1. Ta–Hg pair (neutral atoms, isolated), collision: head-on, energy: CM frame, electronic state: lowest found: scalar-relativistic MP2 (remark: not checked against measurements; lacks spin-orbit coupling, which matters here) distance of closest approach (at 1 eV) 2.305 Å, distance of closest approach (at 30 eV) 1.547 Å, distance of closest approach (at 100 eV) 1.257 Å
2. Si–W pair (neutral atoms, isolated), collision: head-on, energy: CM frame, electronic state: lowest found: scalar-relativistic CCSD(T) (remark: not checked against measurements; lacks spin-orbit coupling, which matters here) distance of closest approach (at 10 eV) 1.518 Å, distance of closest approach (at 30 eV) 1.303 Å, distance of closest approach (at 100 eV) 1.037 Å
3. Tc–Os pair (neutral atoms, isolated), collision: head-on, energy: CM frame, electronic state: lowest found: scalar-relativistic CCSD(T) (remark: not checked against measurements; lacks spin-orbit coupling, which matters here; less sure, as one determinant describes the pair poorly) distance of closest approach (at 1 eV) 1.700 Å, distance of closest approach (at 3 eV) 1.647 Å
4. an isolated pair of neutral Co and Rh atoms, lowest electronic state found, head-on collision, by centre-of-mass energy: scalar-relativistic CCSD(T) (remark: not checked against measurements; less sure, as one determinant describes the pair poorly) distance of closest approach (at 1 eV) 1.686 Å, distance of closest approach (at 3 eV) 1.612 Å, distance of closest approach (at 30 eV) 1.253 Å